{"compound": "ZrRhGe", "space_group": "P-62m", "method": "r²SCAN", "average partial charge on zirconium by Bader partitioning [e]": 1.69, "average partial charge on rhodium by Bader partitioning [e]": -1.32, "average partial charge on germanium by Bader partitioning [e]": -0.38}